Calculated properties

We ran r2SCAN+rVV10 on a 3-atom Mg cluster on Si(100)-(2×1):H with one H on each dimer atom (lowest form found, unreacted with the surface) (remark: this method missed its lab check) and found that its energy per atom above the bulk-metal reference is 1.28 eV and its Eb = (E_slab + n E_atom − E_cluster/slab)/n is 0.53 eV.
When a 6-atom Ta cluster on monolayer MoTe2 (lowest form found, unreacted with the surface) is calculated with r2SCAN+rVV10 (remark: this method missed its lab check; the program warned about an electronic state), the energy per atom above the bulk-metal reference is 2.84 eV, the Eb = (E_slab + n E_atom − E_cluster/slab)/n is 5.46 eV and the fragmentation energy into adsorbed clusters of 4 and 2 atoms is 6.03 eV.